DFT results

At the HSE06 on r2SCAN geometries level, a Zn atom (bonded to 4 O; 2.87 Å from the defect) at interstitial H (charge +1; as a hydroxyl; nearest metals Zn at 2.3 Å, Zn at 2.5 Å, In at 2.6 Å, Zn at 2.9 Å and In at 2.9 Å) in a-In-Zn-O (cation ratio In:Zn = 1:1) (remark: such values missed their lab check; a learned potential made the glass) shows a ⁶⁷Zn C_Q of -15.3 MHz.

According to r2SCAN meta-GGA, a Zn atom (bonded to 4 O; 3.13 Å from the defect) at an O vacancy (charge +2; the missing O was bonded to 3 In and 1 Zn; nearest metals In at 2.4 Å, In at 2.5 Å, Zn at 2.7 Å, In at 2.9 Å and Zn at 3.1 Å) in amorphous 5:1:6 indium-gallium-zinc oxide (remark: such values missed their lab check; a learned potential made the glass) has a ⁶⁷Zn C_Q of 16.0 MHz and a quadrupolar asymmetry parameter ηQ of 0.29.

At the r2SCAN meta-GGA level, a Zn atom (bonded to 4 O; 3.87 Å from the defect) at an O vacancy holding one H (charge +1; as H on metal; the missing O was bonded to 2 In and 2 Zn; nearest metals Zn at 1.8 Å, Zn at 2.3 Å, In at 2.5 Å, In at 2.6 Å and Zn at 2.8 Å) in amorphous In-Zn oxide (In:Zn = 1:3) (remark: such values missed their lab check; a learned potential made the glass) shows a ⁶⁷Zn C_Q of 16.6 MHz and a quadrupolar asymmetry parameter ηQ of 0.61.

At the LAK on r2SCAN geometries level, a Zn atom (bonded to 4 O; 3.04 Å from the defect) at interstitial H (charge -1; as H on metal; nearest metals In at 1.8 Å, In at 2.0 Å, In at 2.9 Å, Zn at 3.0 Å and Zn at 3.0 Å) in amorphous In-Ga-Zn oxide (In:Ga:Zn = 1:1:2) (remark: such values missed their lab check; a learned potential made the glass; usually not the lowest form at this charge; includes a lasting rearrangement of the glass) shows a ⁶⁷Zn C_Q of 29.6 MHz.